diamond cubic Si [Fd-3m], Se on Si's site, charge +2, no free-carrier scattering, 1e20 defects/cm³, 300 K, relaxation-time approximation; HSE06 (partly with r2SCAN force constants) + T-matrix and Boltzmann transport (remark: the same calculation in r2SCAN missed its lab check on dopants that give free carriers; from a small supercell, whose images affect the defect strongly); 50% accumulation frequency of the lattice thermal conductivity 1.5 THz; phonon MFP at 50% thermal conductivity accumulation 1700 nm